Computed values

1. Sn₃ZrS₈ in R3̄m: GGA-PBE a 7.470 Å, c-axis lattice parameter 18.25 Å, ρ_calc 3.977 g/cm^3, average nearest-neighbor distance 2.600 Å
2. PtSSe in P-1: r2SCAN+rVV10 electronic DOS in a window of about ±0.4 eV centered on the Fermi energy 0.148 states/eV per atom
3. TaNbP2 in Imm2, -1% uniaxial strain along [100]: MACE-MPA-0 (machine-learned potential) mean atomic volume 15 Å3/atom
4. GeSi2O6 in C2, +0.5% uniaxial strain along [010]: HSE06@PBE calculated bandgap 6.5 eV
5. ZnMgSe₂ in R3m, at 4.5 gigapascals: GGA-PBEsol a 3.987 Å, c-axis lattice parameter 19.70 Å, ρ_calc 4.549 g/cm^3, average nearest-neighbor distance 2.421 Å, d_min(Se–first shell) 2.392 Å, maximum distance from Se to its first-shell neighbors 2.510 Å
6. ScYN₂ in P3m1, +1% uniaxial deformation along [0001]: GGA-PBE mean atomic volume 13 Å3/atom
7. VNbO₅ in Pnma, +3.6% biaxial strain parallel to (001): MACE-MPA-0+D3(BJ) (machine-learned potential) mean atomic volume 18 Å3/atom
8. Au3Cu3Sn2 in P-6m2, +1% biaxial strain in the (0001) plane: GGA-PBE (remark: doubtful) strain energy per atom 0.502 meV atom⁻¹